{"formula": "gaseous Me2CO", "case": "name: acetone", "xc": "G0W0@ωB97X-D3(BJ)//ωB97X-D3(BJ)", "IE of occupied level 7, numbered from the top with degenerate levels merged [eV]": 16.1, "IE of occupied level 8, numbered from the top with degenerate levels merged [eV]": 16.1, "IE of occupied level 9, numbered from the top with degenerate levels merged [eV]": 18.2}
{"formula": "gaseous SnMe(NH2)2", "case": "name: diamido(methyl)tin", "xc": "G0W0@ωB97X-D3(BJ)//ωB97X-D3(BJ)", "remark": "not checked against measurements", "IE of occupied level 7, numbered from the top with degenerate levels merged [eV]": 11.4, "IE of occupied level 8, numbered from the top with degenerate levels merged [eV]": 12.4, "IE of occupied level 9, numbered from the top with degenerate levels merged [eV]": 14.2, "IE of occupied level 10, numbered from the top with degenerate levels merged [eV]": 15.7, "IE of occupied level 11, numbered from the top with degenerate levels merged [eV]": 15.8, "IE of occupied level 12, numbered from the top with degenerate levels merged [eV]": 15.9}